First-principles data

With r2SCAN, we obtain for an Al atom occupying a Ge lattice site in Co3Ge2Sr (P6/mmm) (1/12 substitution) a density of states within about 0.4 eV of the Fermi energy of 0.804 states/eV per atom.
With SCAN, we obtain for Fe4Ge3Si5 (C2) a hole conductivity effective mass (directional harmonic mean) of 0.249 m₀ and an E_mix (ref. FeGe2 and FeSi2, both P42/mnm) of 16.39 meV atom⁻¹.
Calculations on Al2Ga3P5 (100) (Imm2) (film 5.8 angstroms in thickness) with LDA yield an electron affinity (EA) of 5.28 eV.
Calculations on CdHgTe2 (11-20) (P3m1) (film 11.5 angstroms in thickness) with HSE03 yield a calculated E_g^dir of 1.439 eV.
Calculations on CaO4Y2 (Fd-3m) with r2SCAN yield a mean atomic volume of 15.8 Å³/atom.
Calculations on Li substituting for Ge in L12 Ni3Ge (Pm-3m) (1 in 8) with r2SCAN yield a substitution energy of 1.22 eV.
With PBEsol, we obtain for Al2Pd5Y (I4/mmm) an enthalpy of formation of -0.95 eV per atom.
With HSE06, we obtain for Ge8S3Se5 (P1) a calculated max. energy gap near E_F of 1.530 eV and a calculated HOMO-LUMO gap of 1.530 eV.
Calculations on F6SnSr (R-3m) with PBEsol yield a calculated bandgap energy of 4.77 eV.
Calculations on the (10-10) surface of Y3RuGa3Ge2 (P-62m) (11.9 Å film) with PBEsol yield a surface energy σ of 1.34 J/m².
Calculations on Ga8S8SeTe3 (Pmm2) with PET-OMat-S (machine-learned potential) yield a mean atomic volume of 26.7 Å³/atom.
With HSE06+D3, we obtain for a 2D sheet of HNbPo2 (R3m) (layer count 1) a calculated E_g^dir of 2.101 eV.
Calculations on a neutral H vacancy defect (site 2 of 3) in H3LiO6Se2 (P1) (72 atoms per supercell) with HSE06 yield a calculated max. energy gap near E_F of 3.954 eV, a calculated HOMO-LUMO gap of 1.990 eV, a cell spin magnetic moment of 1 μ_B and a maximum atom-resolved spin moment of 0.304 μ_B. In experiments on undoped H3LiO6Se2 (Pc), the optical gap is 4.9 eV (single crystal, 298 K, approximate value, optical absorption edge).
Calculations on a 2D sheet of AlCl3 (aluminum trichloride) (R-3) (layer count 1) with rVV10 yield an ionisation energy of 8.02 eV.
Calculations on AlBaPd2 (Pmmn) with PET-MAD-S 1.6 (machine-learned potential) yield a shear modulus (VRH average) of 18.86 GPa, an aggregate Young's modulus Y (VRH) of 49.71 GPa, a Poisson's ratio ν_H in the Hill approximation of 0.318, a polycrystalline longitudinal elastic wave velocity v_l of 3.278 km s⁻¹, a v_t (polycrystal) of 1.695 km s⁻¹ and a θ_D from the mean sound velocity of 196.3 K.
Calculations on a Pb atom occupying an In lattice site in AgInSe2 (silver indium diselenide) (R-3m) (1/7 substitution) with MACE-MPA-0 (machine-learned potential) yield a substitution energy of 0.33 eV.
With PET-OMat-S (machine-learned potential), we obtain for Au4Ca5Ge (110) (P4/mmm) (film 7.5 angstroms in thickness) a surface energy σ of 0.51 J/m².
Calculations on Al2CuHf2Ni3 (11-20) (P3m1) (film 8.2 angstroms in thickness) with PBEsol yield a surface energy σ of 2.26 J/m².
With HSE06, we obtain for Br substituting for O (1-fold site) in α-V2O5 (Pmmn) (1 in 20) (remark: doubtful: it includes the strain energy of another functional's geometry) a substitution energy of 1.82 eV.
Calculations on GeNi3Se4 (Amm2) with PBEsol+DMFT yield a largest persistent d-electron local moment in the paramagnet of 0.333 μ_B, a max. instantaneous d moment of 1.069 μ_B and a quasiparticle mass renormalisation of 1.917.
Calculations on Ga2PSb (11-20) (P3m1) (film 6.1 angstroms in thickness) with HSE12+SOC yield a calculated bandgap energy of 1.33 eV.
Calculations on the (100) surface of KAgSe (P4/nmm) (17.8 Å film) with HSEsol yield an electron affinity (EA) of 2.87 eV.
Calculations on AlN3Sc2 (100) (P2_1/m) (film 16.0 angstroms in thickness) with r2SCAN+D3(BJ) yield an electron work function of 3.53 eV.
Calculations on a 2D sheet of GeO6Pd2 (C2/m) (layer count 1) with HLE16 yield an ionisation energy of 10.30 eV.
With OFR2, we obtain for Au7Pd (Fm-3m) a density of states within about 0.4 eV of the Fermi energy of 0.299 states/eV per atom.
Calculations on the (100) surface of Rb4GaI5 (I4) (11.2 Å film) with HSE06 yield a calculated E_g^dir of 4.114 eV.
Calculations on Al2Pt3Sc (P6_3/mmc) with PBEsol yield a calculated bandgap energy of 0.00 eV.
With PBEsol, we obtain for Cu substituting for Ni in ScPd2Ni (P4/mmm) (12.5% Cu) (remark: doubtful) a cell spin magnetic moment of 1.508 μ_B.
Calculations on Au4Mg3Zn (P4/mmm) with rev-vdW-DF2 (remark: doubtful: it includes the strain energy of another functional's geometry) yield an enthalpy of formation of -0.51 eV per atom.
Calculations on a neutral Hf vacancy defect in CoHfSi (P4/nmm) (24 atoms per supercell) with r2SCAN+rVV10 yield a density of states within about 0.4 eV of the Fermi energy of 0.566 states/eV per atom.
With r2SCAN, we obtain for BPSi2 (I-42d) a hole conductivity effective mass (directional harmonic mean) of 0.285 m₀, a shear modulus (VRH average) of 106.7 GPa, an aggregate Young's modulus Y (VRH) of 249.7 GPa, an elastic tensor component C11 of 236.6 GPa, an elastic tensor component C12 of 71.76 GPa and an elastic tensor component C13 of 71.12 GPa.
With r2SCAN-L, we obtain for Sc2ZrZn (P4/mmm) (remark: doubtful) a ⟨v_F⟩ of 2.263 10⁵ m/s.